Crystal  Case  Method  Remark  Result
reaction Al(C2H5)(EtCp)* → Al(C2H5)* + (EtCp)* on Al/Co-terminated CoAl(110)  -  r2SCAN+rVV10//rev-vdW-DF2  the same calculation in rev-vdW-DF2 missed its lab check; the program warned about an electronic state; the saddle has no imaginary mode on a rigid slab; the energy of spin polarization is rev-vdW-DF2's; the slab's lower magnetic state isn't used  activation barrier from the adsorbed reactant 0.59 eV
gas-phase reaction [Ga(OEt)]2 → 2 Ga(OEt)  -  a collision-limit estimate on ωB97M-V//PBE0-D3(BJ)  not checked against measurements  log10 of an upper bound on the high-pressure rate constant in s⁻¹ (200 °C) 5.5; log10 of an upper bound on the high-pressure rate constant in s⁻¹ (300 °C) 7.8; log10 of an upper bound on the high-pressure rate constant in s⁻¹ (400 °C) 9.4
amorphous In-Ga-Zn-O (In:Ga:Zn = 1:1:4)  In atom (neighbours O at 2.06, 2.08 and 2.08 Å; nearest metal Zn at 3.07 Å; 1.89 Å from the defect) with the most spin in its sphere at an O vacancy holding one H (charge 0; as H on metal; the missing O was bonded to 2 In and 2 Zn; nearest metals In at 1.9 Å, In at 2.2 Å, Zn at 2.3 Å, Zn at 2.5 Å and In at 3.5 Å)  r²SCAN  not checked against measurements; a learned potential made the glass; it may ionize in a larger cell; this method's Ga and In couplings were 30 to 70% too small in two measured radicals; the isotropic part lacks core polarization; this form is never the stable one in HSE06  isotropic ¹¹⁵In hyperfine coupling 2350 MHz; principal ¹¹⁵In hyperfine value (smallest in size) 2270 MHz; principal ¹¹⁵In hyperfine value (middle in size) 2277 MHz; principal ¹¹⁵In hyperfine value (largest in size) 2504 MHz
lone Cu adatom on Cu(111) capped with one pseudomorphic Rh monolayer  -  transition-state theory on RPBE with PBEsol's prefactor  not checked against measurements; the program warned about an electronic state; the added element's arrangement is assumed  rate per path of hopping in the easiest direction (25 °C) 9.6e+10 s⁻¹